Simulation summary

Crystal; Space group; Case; experiment; Theory; Remark; Result
NiAs-type chromium monotelluride; -; +1.5% shear strain between [11-20] and [0001]; unstrained CrTe (NiAs type, P63/mmc): ordered moment = 2.45 μB (for Cr); DFT-PBE; -; "density of states within about 0.2 eV of the Fermi level 0.559 states/eV per atom; mean Fermi velocity 3.729 10⁵ m/s; spin polarisation near the Fermi level 41.84 %; largest spin moment on one atom 3.361 μB; energy relative to the unstrained cell 0.476 meV/atom; shear stress 0.429 GPa"
HfWN2; P-3m1; -; -; BLYP; -; "density of states within about 0.2 eV of the Fermi level 0.217 states/eV per atom; mean Fermi velocity 4.271 10⁵ m/s"
MgCuZn4O6; P3m1; at 8 GPa; -; PBE+D3(BJ); doubtful: the run may have ended in a false, metastable or unconverged electronic or spin state; "density of states within about 0.4 eV of the Fermi level 0.247 states/eV per atom; largest spin moment on one atom 0.002 μB"
Sn2WReS8; Pmm2; -; -; DFT-r2SCAN; doubtful: the cells may differ in a second way, such as a distortion that only some of them made, so their differences needn't come from the stated change; density of states within about 0.4 eV of the Fermi level 0.324 states/eV per atom